Q: What does r2SCAN meta-GGA give for D024 ZrPt3 in P63/mmc?
A: The density is 17.25 g/cm³, the energy above competing phases is -140 meV/atom, the cohesive energy is 6.80 eV/atom and the states at Fermi level is 0.11 per eV per atom.

Q: What does r²SCAN+rVV10 give for MgSb5 in P63/mcm?
A: The density is 6.22 g/cm³, the energy above competing phases is 147 meV/atom, the cohesive energy is 2.62 eV/atom and the states at Fermi level is 0.33 per eV per atom.

Q: What does r²SCAN+D4 give for Bi$_{2}$Sb$_{2}$Se$_{2}$S in #166?
A: The density is 6.86 g/cm³, the energy above competing phases is 11 meV/atom and the states at Fermi level is 0.02 per eV per atom.

Task: estimate the r2SCAN meta-GGA result for In$_{5}$Ge$_{3}$ in #11.
Answer: density 6.33 g/cm³, cohesive energy 2.94 eV/atom and states at Fermi level 0.29 per eV per atom

Q: What does r2SCAN meta-GGA give for Zn$_{3}$Ba$_{3}$N$_{4}$ in #12?
A: The density is 4.64 g/cm³, the energy above competing phases is 169 meV/atom and the cohesive energy is 3.34 eV/atom.

Q: What does r2SCAN meta-GGA give for Al$_{3}$AgO$_{5}$ in #187?
A: The density is 4.95 g/cm³, the energy above competing phases is 70 meV/atom and the cohesive energy is 5.83 eV/atom.

Q: What does r²SCAN+U give for VMgO$_{2}$ in #227?
A: The density is 4.60 g/cm³ and the energy above competing phases is 3 meV/atom.

Task: estimate the r2SCAN meta-GGA result for Ni9Sn in P-3m1.
Answer: density 9.43 g/cm³, energy above competing phases 54 meV/atom, cohesive energy 4.51 eV/atom and states at Fermi level 1.04 per eV per atom

Q: What does r2SCAN meta-GGA give for RuGaO$_{3}$ in #12?
A: The density is 6.61 g/cm³, the energy above competing phases is 126 meV/atom and the cohesive energy is 4.99 eV/atom.

Q: What does r²SCAN+rVV10 give for InPt$_{4}$Te$_{7}$ in #164 (spin polarisation off)?
A: The density is 9.94 g/cm³, the cohesive energy is 4.17 eV/atom and the states at Fermi level is 0.353 per eV per atom.

Task: estimate the r²SCAN+U result for CoMg$_{2}$Se$_{3}$ in #44.
Answer: density 4.50 g/cm³

Q: What does r2SCAN meta-GGA give for La2BN3 in Cmcm?
A: The density is 6.39 g/cm³ and the cohesive energy is 6.22 eV/atom.

Q: What does r²SCAN+U+rVV10 give for MoRuScMgBa$_{4}$O$_{12}$ in #59?
A: The density is 6.31 g/cm³ and the energy above competing phases is 3 meV/atom.

Q: What does r²SCAN+rVV10 give for GaScSb$_{2}$ in #10?
A: The density is 5.71 g/cm³, the energy above competing phases is 235 meV/atom, the cohesive energy is 3.64 eV/atom and the states at Fermi level is 0.24 per eV per atom.

Task: estimate the r2SCAN meta-GGA result for La$_{3}$O$_{4}$F in #166.
Answer: density 6.40 g/cm³, energy above competing phases 4 meV/atom and cohesive energy 6.86 eV/atom

Q: What does r2SCAN meta-GGA give for TiZrGe$_{2}$N$_{5}$ in #11?
A: The density is 5.63 g/cm³, the energy above competing phases is 81 meV/atom, the cohesive energy is 5.58 eV/atom and the states at Fermi level is 0.14 per eV per atom.

Q: What does r2SCAN meta-GGA give for Fe$_{3}$Ag$_{5}$F$_{14}$ in #166?
A: The density is 5.25 g/cm³ and the cohesive energy is 3.81 eV/atom.

Task: estimate the r²SCAN+rVV10 result for CdMgNd$_{2}$Fr$_{2}$Po$_{6}$ in #11.
Answer: density 7.12 g/cm³ and energy above competing phases 0 meV/atom

Q: What does r2SCAN meta-GGA give for MgYLaO$_{4}$ in #91?
A: The density is 4.82 g/cm³, the energy above competing phases is 281 meV/atom and the cohesive energy is 6.28 eV/atom.

Task: estimate the r2SCAN meta-GGA result for MgBa$_{3}$Te$_{4}$ in #114.
Answer: density 5.19 g/cm³, energy above competing phases 114 meV/atom and cohesive energy 3.86 eV/atom

Task: estimate the r²SCAN+rVV10 result for ZnSnSbAs in R3m.
Answer: density 5.62 g/cm³, energy above competing phases 87 meV/atom, cohesive energy 2.83 eV/atom and states at Fermi level 0.19 per eV per atom

Q: What does r2SCAN meta-GGA give for B$_{2}$O$_{3}$ in #167?
A: The density is 2.27 g/cm³, the energy above competing phases is 38 meV/atom and the cohesive energy is 6.69 eV/atom.
Experimentally, B2O3 (amorphous, vitreous) has a density of 1.8766 g/cm³ (273 K). Experimentally, B2O3 (phase not stated) has a cohesive energy of 3145.7 kJ/mol, or 6.5206 eV per atom (298 K, enthalpy of atomisation at 298.15 K).

Task: estimate the r²SCAN+rVV10 result for In$_{2}$PtSe$_{5}$ in #166.
Answer: density 7.26 g/cm³, energy above competing phases 31 meV/atom, cohesive energy 3.67 eV/atom and states at Fermi level 0.19 per eV per atom

Q: What does r2SCAN meta-GGA give for NbZrBaSe$_{5}$ in #2?
A: The density is 5.08 g/cm³, the energy above competing phases is 31 meV/atom and the cohesive energy is 4.91 eV/atom.

Q: What does DFT (PBEsol) give for MnYC in #62?
A: The density is 5.78 g/cm³, the energy above competing phases is 142 meV/atom and the states at Fermi level is 0.32 per eV per atom.

Task: estimate the r2SCAN meta-GGA result for brezinaite (Cr$_{3}$S$_{4}$) in #12.
Answer: density 4.03 g/cm³, energy above competing phases -11 meV/atom and cohesive energy 4.20 eV/atom
In the lab, it shows a density of 4.16 g/cm³.

Q: What does r2SCAN meta-GGA give for MgY$_{2}$O$_{4}$ in #14?
A: The density is 4.84 g/cm³ and the cohesive energy is 6.56 eV/atom.

Task: estimate the r2SCAN meta-GGA result for SnCs$_{4}$Ge$_{8}$ in #8.
Answer: density 4.12 g/cm³ and cohesive energy 3.06 eV/atom

Task: estimate the r²SCAN+rVV10 result for Pb$_{3}$S in #129 (spin polarisation off).
Answer: density 9.44 g/cm³, cohesive energy 3.39 eV/atom and states at Fermi level 0.272 per eV per atom

Q: What does r²SCAN+rVV10 give for Ta3Al3Bi4 in C2/m?
A: The density is 10.05 g/cm³, the energy above competing phases is 91 meV/atom, the cohesive energy is 4.75 eV/atom and the states at Fermi level is 0.37 per eV per atom.

Task: estimate the r2SCAN meta-GGA result for BiAuW$_{5}$ in #160.
Answer: density 18.06 g/cm³, energy above competing phases 670 meV/atom, cohesive energy 5.84 eV/atom and states at Fermi level 0.41 per eV per atom

Q: What does r2SCAN meta-GGA give for ZnMn$_{2}$Si$_{3}$ in #38?
A: The density is 6.26 g/cm³, the energy above competing phases is 120 meV/atom and the cohesive energy is 3.76 eV/atom.